DFT results

We ran PET-OMat-S (machine-learned potential) on HfVN2F2 (Pm) and found that its mean atomic volume is 12.3 Å^3/atom.